{"formula": "Cs2ScGaI6", "sg": "R-3", "xc": "r2SCAN+rVV10", "volume per atom [Å^3/atom]": 43}
{"formula": "HoPd4Ge3", "sg": "No. 123", "xc": "DFT-r2SCAN", "volume per atom [Å^3/atom]": 17}
{"formula": "Ba2LaInN", "sg": "Cmcm", "xc": "DFT-r2SCAN", "volume per atom [Å^3/atom]": 34}
{"formula": "Y2Se3Br", "sg": "No. 71", "xc": "rev-vdW-DF2", "volume per atom [Å^3/atom]": 28}